First-principles data

At the rev-vdW-DF2 level, CH3 adsorbed on Rh(211) precovered with 2.8 CH2CHCH2 per nm² (1.07 nm² cell) (remark: this method missed its lab check on clean surfaces) shows an adsorption energy (negative values indicate binding) of -2.00 eV and a change in adsorption energy relative to the clean surface (positive = weaker binding) of 0.42 eV.

At the RPBE//rev-vdW-DF2 level, Zn(C2H5)2 on Me-amd-precovered Ir(111) (2.5 Me-amd/nm²) (1.61 nm² cell, Me-amd: N,N'-dimethylacetamidinate) (remark: the same calculation in rev-vdW-DF2 missed its lab check on clean surfaces; an adsorbed state may be short-lived) shows an adsorption energy (negative values indicate binding) of 1.03 eV.